We ran rev-vdW-DF2 on Ta(NH2)Cl2(ads) on nitrogen-terminated ε-TaN(10-11) and found that its shortest bond from adsorbate Ta to surface N is 2.01 Å, its shortest bond from adsorbate Ta to surface Ta is 2.89 Å, its shortest bond from adsorbate Cl to surface Ta is 2.64 Å, its shortest bond from adsorbate N to surface Ta is 2.15 Å, its longest Ta-Cl bond length within the adsorbate is 2.53 Å and its Ta-N bond length within the adsorbate is 2.18 Å.